{"compound": "orthorhombic TbSeO3Cl (010)", "space_group": "#62", "system": "film thickness 7.0 Å", "method": "SevenNet-0 (machine-learned potential)", "γ_surf [J m⁻²]": 0.3}
{"compound": "tetragonal NiPdPt3Fe5 (110)", "space_group": "#99", "system": "film thickness 3.8 Å", "method": "HSE", "remark": "doubtful: it includes the strain energy of another functional's geometry", "γ_surf [J m⁻²]": 1.9}
{"compound": "tetragonal In2Pd4La (101)", "space_group": "#139", "system": "film thickness 8.7 Å", "method": "GGA-PBEsol", "γ_surf [J m⁻²]": 1.2}
{"compound": "IrPt8", "space_group": "I4/mmm", "system": "(110) surface, 5.9 Å film", "method": "vdW-DF2", "remark": "doubtful: it includes the strain energy of another functional's geometry", "γ_surf [J m⁻²]": 1.3}